Computed values

GeBiSbTe4 (R3m), 2D form, 1-layer slab | rev-vdW-DF2 | calculated bandgap 0.4 eV; vs observed: bulk GeBiSbTe4 (trigonal, R-3m): band gap 0.2 eV
copper aluminum diselenide (Amm2), 2D form, layer count 3 | rev-vdW-DF2 | average nearest-neighbor distance ⟨dNN⟩ 2.502 angstrom | distance between the outermost atomic planes 16.20 angstrom | average spacing between adjacent layers 6.507 angstrom
ordered Cs0.5Li0.5AuS (C2/m) | PET-OMat-S (machine-learned potential) | Debye characteristic temperature from elastic data 101.0 K
ordered In0.4Ga0.4Al0.2As (Cm), (010) surface, thickness t = 6.1 Å | HSE06@PBE | electron affinity (EA) 4.5 eV
BiSbTe3 (C2/m), sheet, 1 layer | PBE+D3(BJ) | cleavage energy 0.5 J m⁻²
Ge7C (P3m1) | PET-OMat-S (machine-learned potential) | single-crystal elastic constant C44 40.83 GPa | Poisson's ratio from the Hill-averaged bulk and shear moduli 0.229 | Vickers hardness (empirical model) 6.621 GPa | longitudinal sound speed in the polycrystalline material 4.907 km s⁻¹ | polycrystalline shear wave velocity 2.910 km s⁻¹ | Debye characteristic temperature from elastic data 348.6 K
zinc tin antimonide (I-42d), (110) surface, thickness t = 4.4 Å | HSEsol | calculated bandgap 1.0 eV; vs observed: bulk ZnSnSb2 (chalcopyrite, I-42d): band gap 0.4 eV
Y-In compound Y2In (P63/mmc), (10-10) surface, thickness t = 18.5 Å | PBEsol | electronic DOS in a window of about ±0.2 eV centered on the Fermi energy 1.131 states/eV per atom